{"formula": "O vacancy in the vicinity of the a-SiO2/a-Al2O3 interface", "case": "6.1 Å into the amorphous SiO2 from interface 1, total charge 0, reaction: among the atoms of Si-Si + HF, a step that breaks F-H and forms Si-H and Si-F", "xc": "r²SCAN+rVV10", "remark": "one path at one site in one model; may include a change elsewhere in the stack; the reactants have a lower arrangement; not checked against measurements", "energy of the initial state relative to the neutral site alone and HF in the gas [eV]": -0.37}
{"formula": "vacant O site near the junction of GeO2 with the (001) surface of Ge", "case": "2.1 Å into the amorphous GeO2 from interface 1, total charge 0, reaction: Ge-Ge + HF → Ge-F + H-Ge", "xc": "HISS", "remark": "one path at one site in one model; the reactants have a lower arrangement; not checked against measurements", "energy of the initial state relative to the neutral site alone and HF in the gas [eV]": -0.07}
{"formula": "V_O near the SiO2/GaN interface on the polar faces of GaN", "case": "1.1 Å into the amorphous SiO2 from interface 2, the N face, (000-1), of GaN against SiO2, total charge 0, reaction: Si-Si + HF → Si-F + H-Si", "xc": "r2SCAN", "remark": "one path at one site in one model; not checked against measurements", "energy of the initial state relative to the neutral site alone and HF in the gas [eV]": -0.46, "energy of the final state relative to the neutral site alone and HF in the gas [eV]": -0.47}
{"formula": "intact Al–O bond near the interface of non-crystalline Al2O3 on a monolayer of MoS2", "case": "2.1 Å into the amorphous Al2O3 from interface 1, total charge 0, reaction: among the atoms of Al-O + HF, a step that breaks Al-O, Al-O, Al-O and O-H and forms Al-O, Al-O and O-H", "xc": "HSE06+D3(BJ)", "remark": "one path at one site in one model; may include a change elsewhere in the stack; not checked against measurements", "energy of the initial state relative to the neutral site alone and HF in the gas [eV]": 0.01, "energy of the final state relative to the neutral site alone and HF in the gas [eV]": -0.33}
{"formula": "O vacancy near the interface of SiO2 on a Si0.75Ge0.25(001) layer strained to the Si lattice", "case": "5.7 Å into the amorphous SiO2 from interface 1, total charge 0, reaction: Si-Si + HF → Si-F + H-Si", "xc": "RPBE", "remark": "one path at one site in one model; the reactants have a lower arrangement; not checked against measurements", "energy of the initial state relative to the neutral site alone and HF in the gas [eV]": 0.57}
{"formula": "intact Hf–O bond near the interface of non-crystalline HfO2 on a monolayer of WS2", "case": "2.2 Å into the amorphous HfO2 from interface 1, total charge 0, reaction: Hf-O + HF → Hf-F + H-O", "xc": "r²SCAN+rVV10", "remark": "one path at one site in one model; the start was held apart, and is no minimum; not checked against measurements", "energy of the initial state relative to the neutral site alone and HF in the gas [eV]": 0.11}
{"formula": "intact Si–O bond near the interface between HfSiO4 and Si(001)", "case": "0.1 Å into the Si from interface 1, the upper (001) face of Si against HfSiO4, total charge 0, reaction: Si-O + HF → Si-F + H-O", "xc": "HISS", "remark": "one path at one site in one model; an end point may not be fully relaxed; not checked against measurements", "energy of the initial state relative to the neutral site alone and HF in the gas [eV]": -0.24, "energy of the final state relative to the neutral site alone and HF in the gas [eV]": 1.35}